compound & symmetry & method & result \\
\hline
YPtNi & Imma & HSE12s+SOC & density of states within about 0.2 eV of the Fermi level 0.394 states/eV per atom \\
titanium gallium carbide Ti6Ga2C & No. 123 & MACE-MPA-0 (machine-learned potential) & energy of formation -0.51 eV per atom \\